Calculated properties

With rev-vdW-DF2, we obtain for HCOO adsorbed on Mo(110) precovered with 1.1 PhMe per nm² (1.75 nm² cell) a shortest bond from adsorbate O to surface Mo of 2.15 Å, a shortest bond from adsorbate C to surface Mo of 2.24 Å, a O-C bond length within the adsorbate of 1.38 Å and a C-H bond length within the adsorbate of 1.10 Å.